According to MACE-MPA-0 (machine-learned potential), orthorhombic ordered Ba0.5Sr0.5HfO3 in Cmmm has a formation energy from the elements of -3.52 eV atom⁻¹.
According to PET-OMAD-S (machine-learned potential), orthorhombic ordered W0.5Mo0.5Si2 in Cmmm has a formation energy from the elements of -0.52 eV atom⁻¹.
At the DFT (PBEsol) level, monoclinic ordered Ge0.4Si0.6O2 in C2 (remark: doubtful: it includes the strain energy of another functional's geometry) shows a formation energy from the elements of -2.37 eV atom⁻¹.
At the DFT (PBE) level, orthorhombic HgLiO4P in Pnma (remark: doubtful: it includes the strain energy of another functional's geometry) shows a formation energy from the elements of -1.86 eV atom⁻¹.
According to DFT (PBE), tetragonal intermetallic TaRuCo2 in P4/mmm has a formation energy from the elements of -0.21 eV atom⁻¹.
At the PET-OMAD-S+D3(BJ) (machine-learned potential) level, a sheet of As2Se3 shows a formation energy from the elements of 0.04 eV atom⁻¹.
At the r2SCAN meta-GGA level, Sr2TiSnO6 in Fm-3m (remark: doubtful: it includes the strain energy of another functional's geometry) shows a formation energy from the elements of -2.99 eV atom⁻¹.
At the SevenNet-0+D3(BJ) (machine-learned potential) level, SrTaSbO6 in F-43m shows a formation energy from the elements of -2.45 eV atom⁻¹.